DFT results

GGA-PBEsol predicts that InAl4As3Sb2 in C2 (remark: without LO-TO splitting) has a maximum zone-center phonon frequency (no LO-TO splitting) of 340 cm^-1.
MVS predicts that the ScAl₂(101̄0) surface in P6₃/mmc, #194 (slab thickness = 13.8 Å) has a work function Φ of 3.76 eV.
HISS gives the delafossite ScCuO₂(112̄0) surface in R3̄m, #166 (slab thickness = 8.0 Å) a CBM depth below vacuum of 1.29 eV.
MS2 gives ScZrNi4Al2 in P-6m2 a mean density of states in a window of roughly ±0.4 eV centred on E_F of 0.643 states/eV per atom.
GGA-PBEsol predicts that a (010) film of CuP4 (about 7 Å thick, with As for the outermost P) has a mean nearest-neighbor separation of 2.262 angstrom, a thickness t measured between outermost atomic centres of 6.737 angstrom and a substituent–host NN distance in the slab of 2.319 angstrom.
DFT-LDA predicts that LaGa₃ in C2/m, #12 has a mean density of states in a window of roughly ±0.2 eV centred on E_F of 0.226 states/eV per atom.
PBEsol+SOC predicts that the WCo(112̄0) surface in R3̄m, #166 (slab thickness = 5.4 Å) (remark: doubtful) has a work function Φ of 4.33 eV.
r²SCAN predicts that the BaNi₂Si(100) surface in Pmmn, #59 (slab thickness = 10.0 Å) has a work function Φ of 2.64 eV.
DFT-LDA gives NaAgGa2Te4 in I-4 (remark: doubtful: it includes the strain energy of another functional's geometry) a heat of formation of -0.33 eV/atom.
r2SCAN+rVV10 gives Ag replacing Zr (Ag_Zr) in CdI2-type ZrTe₂ (on 1 of 9 sublattice sites) a ΔE_sub of 4.30 eV.
HSE gives the Ta₂RuFe₃(101̄0) surface in P6₃/mmc, #194 (slab thickness = 8.2 Å) (remark: doubtful: it includes the strain energy of another functional's geometry) an E_surf of 2.46 J/m^2.
HSE12 gives Nb₂B₃ in C2/c, #15 a mean density of states in a window of roughly ±0.4 eV centred on E_F of 0.223 states/eV per atom.